{"formula": "amorphous InGaZnO₄", "case": "Ga atom (with a share of the trapped electrons; neighbours O at 1.92, 1.93, 1.95 and 2.02 Å; nearest metal Zn at 3.07 Å; 1.85 Å from the defect) at an O vacancy (charge 0; the missing O was bonded to 3 In and 1 Ga; nearest metals Ga at 1.8 Å, In at 2.0 Å, In at 2.3 Å, In at 2.6 Å and Ga at 3.6 Å)", "xc": "HSE06 ΔSCF on r²SCAN geometries", "remark": "not checked against measurements; a learned potential made the glass; it may ionize in a larger cell", "core-level Ga 2p binding-energy shift (relative to its element's mean in the defect-free film) [eV]": -0.27}
{"formula": "α-gallium nitride", "case": "F–P complex (F_N–P_N), charge 0, atom: Ga with 2 N at 1.98 to 1.99 Å, 1 P at 2.28 Å, 1 Ga at 2.51 Å and 1 F at 2.56 Å, 2.3 Å from the defect", "xc": "PBEsol ΔSCF on r²SCAN geometries", "remark": "such values missed their lab check, which had only other elements", "core-level Ga 2p binding-energy shift (relative to the perfect crystal) [eV]": -0.59}
{"formula": "ordered Hf₀.₅Zr₀.₅O₂", "sg": "Pc, #7", "case": "Ga–N complex (Ga_Hf–N_O), polar orthorhombic phase, Hf and Zr in alternate (001) planes, charge -2, on the O site with 2 Hf at 2.12 to 2.24 Å and 2 Zr at 2.15 to 2.26 Å, atom: Ga with 4 O at 1.94 to 2.30 Å and 1 N at 1.95 Å, part of the defect", "xc": "PBEsol ΔSCF on r²SCAN geometries", "remark": "such values missed their lab check, which had only other elements", "core-level Ga 2p binding-energy shift (relative to Ga on Hf's site at charge -1) [eV]": -0.38}
{"formula": "amorphous In-Ga-Zn oxide (In:Ga:Zn = 4:1:1)", "case": "metal with a share of the trapped electrons at an O vacancy holding one H (charge -1; with two electrons trapped on metals)", "xc": "r²SCAN ΔSCF", "remark": "not checked against measurements; a learned potential made the glass; without the cell's charged background, about 0.2 eV higher per unit of positive charge; some sites may ionize in a larger cell; some sites aren't minima in HSE06; some sites include a lasting rearrangement of the glass; most sites are probably less stable than at charge +1", "core-level Ga 2p binding-energy shift (relative to its element's mean in the defect-free film, mean over 4 sites where that is Ga) [eV]": -0.33, "core-level Ga 2p binding-energy shift (relative to its element's mean in the defect-free film, lowest of 4 sites where that is Ga) [eV]": -0.64, "core-level Ga 2p binding-energy shift (relative to its element's mean in the defect-free film, highest of 4 sites where that is Ga) [eV]": -0.02}
{"formula": "a-InGaZnO (In:Ga:Zn = 3:1:2)", "case": "Ga atom (neighbours O at 1.80, 1.84, 1.85 and 1.87 Å; nearest metal Zn at 2.87 Å), defect-free, quenched sample 3", "xc": "LAK ΔSCF on r²SCAN geometries", "remark": "not checked against measurements; a learned potential made the glass", "core-level Ga 2p binding-energy shift (relative to its element's mean in the defect-free film) [eV]": -0.26}
{"formula": "a-InGaZnO (In:Ga:Zn = 1:3:6)", "case": "Ga atom (neighbours O at 1.84, 1.90 and 1.91 Å; H at 1.56 Å; nearest metal Zn at 2.91 Å; 1.56 Å from the defect) at an O vacancy holding one H (charge +1; as H on metal; the missing O was bonded to 1 In, 1 Ga and 1 Zn; nearest metals Ga at 2.0 Å, Zn at 2.3 Å, In at 2.7 Å, Zn at 3.3 Å and Zn at 3.5 Å)", "xc": "HSE06 ΔSCF on r²SCAN geometries", "remark": "not checked against measurements; a learned potential made the glass; includes a lasting rearrangement of the glass; without the cell's charged background, about 0.2 eV higher per unit of positive charge", "core-level Ga 2p binding-energy shift (relative to its element's mean in the defect-free film) [eV]": 0.19}
{"formula": "amorphous In-Ga-Zn oxide (In:Ga:Zn = 1:4:1)", "case": "Ga atom (with a share of the trapped electrons; neighbours O at 1.85, 1.85 and 1.97 Å; nearest metal Ga at 2.51 Å; 1.62 Å from the defect) at an O vacancy (charge 0; the missing O was bonded to 3 Ga; nearest metals Ga at 1.4 Å, Ga at 1.6 Å, Ga at 2.1 Å, Ga at 2.8 Å and Ga at 3.4 Å)", "xc": "HSE06 ΔSCF on r²SCAN geometries", "remark": "not checked against measurements; a learned potential made the glass", "core-level Ga 2p binding-energy shift (relative to its element's mean in the defect-free film) [eV]": -0.99}
{"formula": "amorphous In-Ga oxide (In:Ga = 1:1)", "case": "random atom, defect-free", "xc": "LAK ΔSCF on r²SCAN geometries", "remark": "not checked against measurements; a learned potential made the glass", "core-level Ga 2p binding-energy shift (relative to its element's mean in the defect-free film, mean over 8 sites) [eV]": 0.05, "core-level Ga 2p binding-energy shift (relative to its element's mean in the defect-free film, lowest of 8 sites) [eV]": -0.34, "core-level Ga 2p binding-energy shift (relative to its element's mean in the defect-free film, highest of 8 sites) [eV]": 0.30, "scatter (1σ) of the core-level Ga 2p binding-energy shift (over 8 sites) [eV]": 0.22, "core-level Ga 2p binding-energy shift (relative to its element's mean in the defect-free film, mean over the 5 sites where it's bonded to 4 O) [eV]": 0.18, "core-level Ga 2p binding-energy shift (relative to its element's mean in the defect-free film, mean over the 3 sites where it's bonded to 5 O) [eV]": -0.17}
{"formula": "a-InGaZnO (In:Ga:Zn = 1:1:4)", "case": "Ga atom (neighbours O at 1.85, 1.87 and 1.89 Å; H at 1.56 Å; nearest metal In at 2.83 Å; 1.56 Å from the defect) at an O vacancy holding one H (charge -1; as H on metal; the missing O was bonded to 1 Ga and 3 Zn; nearest metals Ga at 1.7 Å, Zn at 2.0 Å, Zn at 2.5 Å, Zn at 2.6 Å and Zn at 3.3 Å)", "xc": "r²SCAN ΔSCF", "remark": "not checked against measurements; a learned potential made the glass; it may ionize in a larger cell; metals trap two of the electrons, and in HSE06 such forms are almost never as stable as charge +1; includes a lasting rearrangement of the glass; without the cell's charged background, about 0.2 eV higher per unit of positive charge", "core-level Ga 2p binding-energy shift (relative to its element's mean in the defect-free film) [eV]": 0.25}
{"formula": "amorphous Ga₂O₃", "case": "Ga atom (neighbours O at 1.90, 1.92, 1.95 and 1.98 Å; H at 1.57 Å; nearest metal Ga at 2.83 Å; 1.57 Å from the defect) at interstitial H (charge -1; as H on metal; nearest metals Ga at 1.6 Å, Ga at 2.3 Å, Ga at 2.6 Å, Ga at 2.7 Å and Ga at 3.1 Å)", "xc": "HSE06 ΔSCF on r²SCAN geometries", "remark": "not checked against measurements; a learned potential made the glass; usually not the lowest form at this charge; includes a lasting rearrangement of the glass; without the cell's charged background, about 0.2 eV higher per unit of positive charge", "core-level Ga 2p binding-energy shift (relative to its element's mean in the defect-free film) [eV]": -0.48}
{"formula": "amorphous In-Ga oxide (In:Ga = 1:5)", "case": "Ga atom (neighbours O at 1.95, 1.96, 1.98 and 1.99 Å; H at 1.72 Å; nearest metal Ga at 3.00 Å; 1.72 Å from the defect) at an O vacancy holding one H (charge +1; as H on metal; the missing O was bonded to 3 Ga; nearest metals Ga at 1.9 Å, Ga at 2.1 Å, Ga at 2.3 Å, In at 3.0 Å and Ga at 3.4 Å)", "xc": "HSE06 ΔSCF on r²SCAN geometries", "remark": "not checked against measurements; a learned potential made the glass; without the cell's charged background, about 0.2 eV higher per unit of positive charge", "core-level Ga 2p binding-energy shift (relative to its element's mean in the defect-free film) [eV]": 0.52}
{"formula": "amorphous Ga-Zn oxide (Ga:Zn = 5:1)", "case": "Ga atom (neighbours O at 1.84, 1.86, 1.89, 1.96 and 2.06 Å; nearest metal Ga at 2.84 Å; 2.56 Å from the defect) at an O vacancy (charge +2; the missing O was bonded to 3 Ga; nearest metals Ga at 2.3 Å, Ga at 2.3 Å, Ga at 2.6 Å, Ga at 2.8 Å and Ga at 3.5 Å)", "xc": "LAK ΔSCF on r²SCAN geometries", "remark": "not checked against measurements; a learned potential made the glass; without the cell's charged background, about 0.2 eV higher per unit of positive charge", "core-level Ga 2p binding-energy shift (relative to its element's mean in the defect-free film) [eV]": -0.21}
{"formula": "zinc-blende GaAs", "sg": "F-43m", "case": "C on As's site next to a vacancy of As, charge +2, atom: Ga with 1 C at 1.98 Å and 2 As at 2.46 Å, 2.0 Å from the defect", "xc": "r²SCAN ΔSCF", "remark": "such values missed their lab check, which had only other elements; one k-point can split like atoms by about 0.3 eV", "core-level Ga 2p binding-energy shift (relative to the perfect crystal) [eV]": 0.85, "initial-state part of the Ga 2p shift (relative to the perfect crystal) [eV]": 0.78, "final-state (screening) part of the Ga 2p shift (relative to the perfect crystal) [eV]": 0.07}
{"formula": "diamond cubic silicon", "case": "Ga–Ge complex (Ga_Si–Ge_Si), charge -1, atom: Ga with 3 Si at 2.38 Å and 1 Ge at 2.42 Å, part of the defect", "xc": "r²SCAN ΔSCF", "remark": "such values missed their lab check, which had only other elements; one k-point can split like atoms by about 0.3 eV", "core-level Ga 2p binding-energy shift (relative to Ga on Si's site at charge -1) [eV]": 0.03, "initial-state part of the Ga 2p shift (relative to Ga on Si's site at charge -1) [eV]": 0.02, "final-state (screening) part of the Ga 2p shift (relative to Ga on Si's site at charge -1) [eV]": 0.01}
{"formula": "a-InGaZnO (In:Ga:Zn = 1:3:2)", "case": "Ga atom (with a share of the trapped electrons; neighbours O at 1.85, 1.89 and 1.95 Å; nearest metal Ga at 2.54 Å; 2.38 Å from the defect) at interstitial H (charge -1; as a hydroxyl; nearest metals Ga at 2.4 Å, In at 2.7 Å, In at 2.8 Å, Ga at 3.1 Å and Zn at 3.4 Å)", "xc": "r²SCAN ΔSCF", "remark": "not checked against measurements; a learned potential made the glass; metals trap two of the electrons, and in HSE06 such forms are almost never as stable as charge +1; without the cell's charged background, about 0.2 eV higher per unit of positive charge", "core-level Ga 2p binding-energy shift (relative to its element's mean in the defect-free film) [eV]": -0.51}
{"formula": "GaN capped with SiO₂ on its polar surfaces", "case": "Ga atom (bonded to 4 N at 1.94 to 1.97 Å; 3.0 Å from the defect's centre; 5.9 Å into the GaN from the interface at the Ga face (0001) of GaN) at interstitial H (charge +1; 4.7 Å into the GaN from the interface at the Ga face (0001) of GaN) in a stack", "xc": "HSE06 ΔSCF", "remark": "atoms' shifts narrowly missed their lab check; one small model of the interface", "core-level Ga 2p binding-energy shift (relative to the mean line inside the GaN without the defect) [eV]": 0.40}
{"formula": "a-InGaZnO (In:Ga:Zn = 2:3:1)", "case": "Ga atom (with a share of the trapped electrons; neighbours O at 1.88, 1.98 and 2.01 Å; nearest metal In at 2.75 Å; 2.5 Å from the defect) at interstitial H (charge -1; as a hydroxyl; nearest metals Ga at 2.5 Å, Ga at 2.7 Å, In at 2.8 Å, In at 3.0 Å and Ga at 3.2 Å)", "xc": "r²SCAN ΔSCF", "remark": "not checked against measurements; a learned potential made the glass; it may ionize in a larger cell; metals trap two of the electrons, and in HSE06 such forms are almost never as stable as charge +1; without the cell's charged background, about 0.2 eV higher per unit of positive charge", "core-level Ga 2p binding-energy shift (relative to its element's mean in the defect-free film) [eV]": -0.70}
{"formula": "In₀.₅Ga₀.₅P/GaAs(001) with the In₀.₅Ga₀.₅P coherently strained to the substrate", "case": "mean line of the regular Ga atoms inside the In0.5Ga0.5P in a stack", "xc": "r²SCAN ΔSCF on HSE06 geometries", "remark": "one small model of the interface; the alloy is an ordered stand-in; includes this model's interface dipole", "core-level Ga 2p binding-energy shift (relative to the mean line inside the GaAs) [eV]": 0.16}
{"formula": "a-InGaZnO (In:Ga:Zn = 1:2:1)", "case": "Ga atom (neighbours O at 1.83, 1.83 and 1.85 Å; H at 1.64 Å; nearest metal In at 3.09 Å; 1.64 Å from the defect) at an O vacancy holding one H (charge +1; as H on metal; the missing O was bonded to 1 In, 1 Ga and 1 Zn; nearest metals Ga at 1.7 Å, Zn at 1.9 Å, In at 2.9 Å, Zn at 3.5 Å and Ga at 3.5 Å)", "xc": "LAK ΔSCF on r²SCAN geometries", "remark": "not checked against measurements; a learned potential made the glass; includes a lasting rearrangement of the glass; without the cell's charged background, about 0.2 eV higher per unit of positive charge", "core-level Ga 2p binding-energy shift (relative to its element's mean in the defect-free film) [eV]": -0.04}
{"formula": "germanium-I", "case": "Ga–H complex (Ga_Ge–Hᵢ), at the measured lattice, charge 0, atom: Ga with 1 H at 1.72 Å and 3 Ge at 2.40 Å, part of the defect", "xc": "PBEsol ΔSCF on r²SCAN geometries", "remark": "such values missed their lab check, which had only other elements; one k-point can split like atoms by about 0.3 eV", "core-level Ga 2p binding-energy shift (relative to Ga on Ge's site at charge -1) [eV]": 0.65}
{"formula": "a-SiO₂/β-Ga₂O₃(010)", "case": "Ga atom (bonded to 6 O at 1.82 to 2.18 Å; 2.2 Å into the β-Ga2O3 from the interface) in a stack", "xc": "r²SCAN ΔSCF on HSE06 geometries", "remark": "atoms' shifts narrowly missed their lab check; one small model of the interface", "core-level Ga 2p binding-energy shift (relative to the mean line inside the β-Ga2O3) [eV]": 0.08}
{"formula": "amorphous gallium zinc oxide with an atomic Ga:Zn ratio of 1:1", "case": "Ga atom (with a share of the trapped electrons; neighbours O at 1.88, 1.90 and 1.94 Å; nearest metal Ga at 2.36 Å; 1.5 Å from the defect) at an O vacancy (charge 0; the missing O was bonded to 3 Ga; nearest metals Ga at 1.5 Å, Ga at 1.7 Å, Ga at 2.7 Å, Zn at 3.1 Å and Zn at 3.2 Å)", "xc": "HSE06 ΔSCF on r²SCAN geometries", "remark": "not checked against measurements; a learned potential made the glass", "core-level Ga 2p binding-energy shift (relative to its element's mean in the defect-free film) [eV]": -0.31}
{"formula": "pseudomorphic Al0.25Ga0.75N on GaN(0001)", "case": "Ga atom (bonded to 1 H at 1.83 Å and 4 N at 1.98 to 2.03 Å; bonded to the added H; 6.1 Å into the Al0.25Ga0.75N from the interface at the N face (000-1) of GaN) at interstitial H (charge -1; 5.4 Å into the Al0.25Ga0.75N from the interface at the N face (000-1) of GaN) in a stack", "xc": "PBEsol ΔSCF on HSE06 geometries", "remark": "atoms' shifts narrowly missed their lab check; one small model of the interface; the alloy is an ordered stand-in; includes this model's interface dipole", "core-level Ga 2p binding-energy shift (relative to the mean line inside the GaN without the defect) [eV]": -0.59, "initial-state part of the Ga 2p shift (relative to the mean line inside the GaN without the defect) [eV]": -0.60, "final-state (screening) part of the Ga 2p shift (relative to the mean line inside the GaN without the defect) [eV]": 0.01}
{"formula": "zinc blende Si₀.₅Ge₀.₅", "sg": "F4̄3m, #216", "case": "Ga–Sb complex (Ga_Si–Sb_Si), an ordered alloy, charge 0, atom: Ga with 4 Ge at 2.41 to 2.42 Å, part of the defect", "xc": "r²SCAN ΔSCF", "remark": "such values missed their lab check, which had only other elements; one k-point can split like atoms by about 0.3 eV", "core-level Ga 2p binding-energy shift (relative to Ga on Si's site at charge -1) [eV]": 0.30, "initial-state part of the Ga 2p shift (relative to Ga on Si's site at charge -1) [eV]": 0.30, "final-state (screening) part of the Ga 2p shift (relative to Ga on Si's site at charge -1) [eV]": 0.00}